Calculated properties

We ran r2SCAN on CuNiO$_2$ (space group R$\bar{3}$m) (constrained to the CuFeO$_2$ lattice) (remark: doubtful: a control may not isolate what it is meant to, or may not be quite as described) and found that its net magnetization is 0.25 Bohr magnetons per atom. When Mn$_7$Ni (space group Pmmm) (under biaxial strain of +1.5% in the (001) plane) is calculated with r2SCAN (remark: doubtful), the net magnetization is 0.40 Bohr magnetons per atom. When Rh2UGe2 (space group Fmmm, orthorhombic) is calculated with r2SCAN, the net magnetization is 0.00 Bohr magnetons per atom. We ran AM05 on YFeIn$_5$ (space group P4/mmm) and found that its net magnetization is 0.00 Bohr magnetons per atom. We ran r2SCAN on UAl2 (space group Fd-3m) and found that its net magnetization is 0.99 Bohr magnetons per atom. We ran HSE06 on FeCuO$_3$ (space group R$\bar{3}$) (remark: doubtful) and found that its net magnetization is 0.00 Bohr magnetons per atom. We ran revTPSS on IrCu (space group Pm-3m) and found that its net magnetization is 0.42 Bohr magnetons per atom. We ran LDA on U$_2$CoS$_5$ (space group C2/c) and found that its net magnetization is 0.40 Bohr magnetons per atom. When ZrMn$_6$Ge$_6$ (space group P6/mmm) (120° magnetically ordered state) is calculated with rVV10, the net magnetization is 0.00 Bohr magnetons per atom. We ran PBE0 on In$_2$VF$_6$ (space group C2/m) (spins antiparallel between neighbouring (010) planes) and found that its net magnetization is 0.00 Bohr magnetons per atom. When FeCu$_3$C$_6$N$_6$ (space group P$\bar{3}$1m) is calculated with vdW-DF2, the net magnetization is 0.06 Bohr magnetons per atom. We ran PBEsol on CrFe4Rh (space group F-43m) (remark: doubtful) and found that its net magnetization is 0.91 Bohr magnetons per atom. When FeNi$_9$Cu$_2$ (space group P4/mmm) (ε = +2.4% along [001], all other strain components zero) is calculated with PBEsol, the net magnetization is 0.61 Bohr magnetons per atom. When YCr2Si2 (space group I4/mmm) (+1% biaxial strain in the (001) plane) is calculated with PBEsol, the net magnetization is 0.00 Bohr magnetons per atom. We ran rSCAN on Co$_3$Pt$_2$ (space group P$\bar{3}$m1) (under biaxial strain of -1.5% in the (0001) plane) and found that its net magnetization is 1.13 Bohr magnetons per atom. We ran HSE06 on Nb$_4$V$_4$Ru$_4$Al$_3$Ga (space group P$\bar{4}$3m) and found that its net magnetization is 0.75 Bohr magnetons per atom.